With DFT-r2SCAN, we obtain for Au5V in P4/mmm (remark: not the ground state; doubtful; without LO-TO splitting) a top zone-centre optical mode of 244 cm⁻¹.